PBE0-D3(BJ) gives gaseous TiBr4 a r(Ti-Br) between the central atom and the ligand of 2.311 angstrom, an intrinsic atomic orbital partial charge on the central titanium of 1.04 e and a net atomic charge of the central titanium atom by Bader partitioning of 1.91 e.